{"compound": "Mo₃Se₄", "system": "two-dimensional crystal", "method": "DFT (PBEsol)", "work function [eV]": 4.77}
{"compound": "Dion–Jacobson layered perovskite CsCa₂Nb₃O₁₀", "space_group": "P4/mmm", "method": "DFT (PBE)", "remark": "doubtful", "hole mass (harmonic mean over directions) [m_e]": 2.336}
{"compound": "InAlN2", "space_group": "P3m1", "method": "DFT (PBE)", "computed band gap [eV]": 0.60, "observed": "Al0.5In0.5N (alloy, wurtzite, P63mc): optical gap = 2.56 eV (film, sputtered on sapphire, degenerate n-type 10^20-10^21 cm-3, Burstein-Moss shifted)"}
{"compound": "Chevrel-phase LiMo₆Se₈", "space_group": "R3̄", "system": "biaxial ε_∥ = -1.5%, (0001) plane", "method": "GFN1-xTB (tight binding)", "volume [Å³/atom]": 20.2}
{"compound": "ZrVSe₄", "space_group": "Pc", "system": "biaxial ε_∥ = +1.6%, (001) plane", "method": "DFT (PBEsol)", "lattice constant a [Å]": 6.341, "lattice constant b [Å]": 6.427, "lattice constant c [Å]": 6.441, "density [g/cm³]": 5.878, "mean distance to the nearest neighbour [Å]": 2.539, "shortest distance from Zr to its first shell of neighbours [Å]": 2.567}
{"compound": "TaMoS₄", "system": "two-dimensional crystal, biaxially strained in plane by +1.6%", "method": "DFT (PBEsol)", "work function [eV]": 6.04}
{"compound": "WMoSeTe₃", "space_group": "P3m1", "system": "biaxial ε_∥ = +0.5%, (0001) plane", "method": "rev-vdW-DF2", "strain normal to the (0001) plane [%]": -0.248}
{"compound": "zirconium(IV) carbide (ZrC)", "space_group": "P6₃/mmc", "method": "DFT-LDA", "density of states within about 0.2 eV of the Fermi level [states/eV per atom]": 0.106}